r2SCAN with HSE06 band edges predicts that the 4H-SiC (000-1)/V2Ga5 interface (remark: this method failed its lab check) has an n-type Schottky barrier of 1.89 eV and a p-type Schottky barrier of 1.25 eV. r2SCAN with HSE06 band edges gives Rh2P on AlAs(001) (remark: this method failed its lab check) an n-type Schottky barrier of 0.89 eV and a p-type Schottky barrier of 1.10 eV. r2SCAN+rVV10 with HSE06 band edges predicts that Fm-3m DyH2(111) on R-3m Sr3V2O8(0001) (remark: this method failed a lab check: a barrier's change between two metals on one substrate; 4f levels left out) has an n-type Schottky barrier of 0.52 eV and a p-type Schottky barrier of 4.71 eV. r2SCAN+rVV10 with HSE06 band edges gives Pnma Pd3B(010) on Pnma LaInO3(110) (remark: this method failed a lab check: a barrier's change between two metals on one substrate) an n-type Schottky barrier of 2.09 eV and a p-type Schottky barrier of 2.26 eV.